First-principles data

Calculations on TiRhSi [Pnma] with r2SCAN yield a density of 6.91 g/cm³, a cohesive energy of 5.96 eV/atom and a states at Fermi level of 0.83 per eV per atom.
Calculations on trigonal CsNO₂ [P3₁21, No. 152] with r2SCAN+rVV10 yield a density of 3.87 g/cm³ and a cohesive energy of 3.87 eV/atom. When CsNO2 (cubic, Pm-3m) is measured, the density is 3.5 g/cm³.
With r2SCAN, we obtain for CaFe2Si2 [I4/mmm] a density of 4.42 g/cm³.
Calculations on AlNbO4 [P6422] with PBE yield a density of 2.59 g/cm³, an energy above competing phases of 40 meV/atom and a cohesive energy of 6.61 eV/atom.
Calculations on tetragonal ThMnCoP₂ [I4/mmm, No. 139] with r2SCAN yield a density of 8.47 g/cm³, an energy above competing phases of 121 meV/atom, a cohesive energy of 5.09 eV/atom and a states at Fermi level of 0.25 per eV per atom.
With r2SCAN, we obtain for orthorhombic K₂ZnTe₂ [Ibam, No. 72] a density of 3.71 g/cm³, an energy above competing phases of -51 meV/atom and a cohesive energy of 2.59 eV/atom.
Calculations on Ca3Fe2O6 [I4/mmm] with PBE yield a density of 3.95 g/cm³, an energy above competing phases of 26 meV/atom and a cohesive energy of 5.33 eV/atom.
Calculations on orthorhombic LaLu₂BiO₆ [Pmc2₁, No. 26] with r2SCAN yield a density of 9.06 g/cm³, an energy above competing phases of 36 meV/atom and a cohesive energy of 6.36 eV/atom.
With r2SCAN, we obtain for tetragonal Gd₂Os₅Ga₉ [I4/mmm, No. 139] a density of 12.33 g/cm³, an energy above competing phases of 51 meV/atom, a cohesive energy of 4.99 eV/atom and a states at Fermi level of 0.14 per eV per atom.
With r2SCAN, we obtain for Cr2ThO6 [C2/m] a density of 6.67 g/cm³, an energy above competing phases of 75 meV/atom and a cohesive energy of 6.11 eV/atom.
With PBEsol, we obtain for tetragonal ordered RbMg₀.₅Zn₀.₅Br₃ [P4/m, No. 83] a density of 4.29 g/cm³.
Calculations on tetragonal H₂O [I4₁/amd, No. 141] with r2SCAN+rVV10 yield a density of 1.64 g/cm³ and a cohesive energy of 3.57 eV/atom. Experiment gives H2O (I41/amd) a density of 1.5 g/cm³ (ice VIII, 98 K, high-pressure phase held at 1 atm, cell described as cubic). Experiment gives H2O (hexagonal, P63/mmc) a cohesive energy of 3.3365 eV per atom (0 K).
With r2SCAN, we obtain for RuB [I41md] a density of 9.22 g/cm³, a cohesive energy of 6.58 eV/atom and a states at Fermi level of 0.32 per eV per atom.
With r2SCAN, we obtain for tetragonal Li₂Be₉H₂₀ [I4̄, No. 82] a density of 0.75 g/cm³ and an energy above competing phases of 18 meV/atom.
With r2SCAN, we obtain for rhombohedral LiFe₂F₆ [R3, No. 146] a density of 3.71 g/cm³, an energy above competing phases of 37 meV/atom, a cohesive energy of 4.47 eV/atom and a states at Fermi level of 0.37 per eV per atom.
With r2SCAN, we obtain for rhombohedral PbSiO₃ [R3̄, No. 148] a density of 5.65 g/cm³, an energy above competing phases of 21 meV/atom and a cohesive energy of 5.55 eV/atom. Measurements on PbSiO3 (phase not stated) find a density of 6.49 g/cm³ (given as specific gravity).
Calculations on CuS2 [R-3m] with r2SCAN yield a density of 4.12 g/cm³, an energy above competing phases of 36 meV/atom, a cohesive energy of 3.42 eV/atom and a states at Fermi level of 0.43 per eV per atom. In experiments on CuS2 (pyrite type, Pa-3), the density is 4.24 g/cm³.
With r2SCAN+U, we obtain for orthorhombic KTi₂F₇ [Amm2, No. 38] a density of 2.78 g/cm³ and an energy above competing phases of 25 meV/atom.
With r2SCAN, we obtain for tetragonal Li₃BN₂ [I4̄2d, No. 122] a density of 2.44 g/cm³, an energy above competing phases of 395 meV/atom and a cohesive energy of 3.98 eV/atom. In experiments on Li3BN2 (α, tetragonal, P42212), the density is 1.747 g/cm³ (calculated from X-ray cell).
With r2SCAN+rVV10, we obtain for tetragonal CsRb₂Au(N₃)₂ [P4/nbm, No. 125] a density of 4.34 g/cm³, an energy above competing phases of 31 meV/atom and a cohesive energy of 3.73 eV/atom.
Calculations on Sc3Cu4Ge2 [P-62m] (no spin) with r2SCAN yield a density of 6.23 g/cm³, a cohesive energy of 4.50 eV/atom and a states at Fermi level of 0.478 per eV per atom.
With r2SCAN+rVV10, we obtain for Ba3Sn2O5(OH)4 [C2] a density of 6.14 g/cm³, an energy above competing phases of 24 meV/atom and a cohesive energy of 4.83 eV/atom.
Calculations on monoclinic GeH₂Br₂ [C2/c, No. 15] with r2SCAN+D4 yield a density of 3.24 g/cm³ and an energy above competing phases of 26 meV/atom.
Calculations on tetragonal TiTaSe [P4/nmm, No. 129] with optB86b-vdW yield a density of 9.30 g/cm³, an energy above competing phases of 32 meV/atom and a states at Fermi level of 0.61 per eV per atom.